DFT results

Formula	Symmetry	System	Method	Result
InGa5S6	P3m1	Cd substituting for In, 1 in 4	MGGAC	net magnetic moment of the simulation cell (spin only) 1.047 Bohr magnetons; highest spin magnetic moment among all atomic sites 0.127 Bohr magnetons
Ca2Pt3CuAl4	P-4m2	neutral Al-on-Pt antisite (4-fold site), 30-atom cell	r²SCAN	average outward breathing displacement of the defect's nearest neighbours 0.117 angstrom; maximum change in position of a host atom 0.260 angstrom
monoclinic MnAg3F7(010) slab	Cm	3.5-Å-thick slab	GGA-PBEsol	magnetization M 0.27 μB per atom
hexagonal W5VN6	P-6m2	-	PBEsol+DMFT	largest long-lived d-shell local moment in the paramagnetic state 0.154 Bohr magnetons; maximum short-time (τ = 0) d-shell moment 1.727 Bohr magnetons